Computed values

trivalent germanium center back-bonded to three silicon atoms near the SiO2/Si0.75Ge0.25(001) interface (relaxed Si0.75Ge0.25), d_int = 0.6 Å (in Si0.75Ge0.25, from interface #2) by HISS (remark: one site in one model; the same calculation in HSE06 failed its lab check on Si and SiC) → thermodynamic charge-state transition energy (0/-1) from the valence band top of Si0.75Ge0.25 1.03 eV
O vacancy with added H near the interface of HfO2/SiO2 on Si0.75Ge0.25(001) strained to Si, 0.1 Å deep in amorphous SiO2, taking interface 1, its contact with the top (001) face of Si0.75Ge0.25, as the origin by HISS (remark: one site in one model; the same calculation in HSE06 missed its lab check) → thermodynamic charge-state transition energy (+1/-1) from the valence band top of Si0.75Ge0.25 0.82 eV